Simulation summary

Ba3HfZr2P6 (C2/m) by DFT-LDA (remark: doubtful: it includes the strain energy of another functional's geometry) => formation energy -1.18 eV atom⁻¹
Ni2AuIn2 (P3m1) by PET-OMat-S (machine-learned potential) => formation energy -0.15 eV atom⁻¹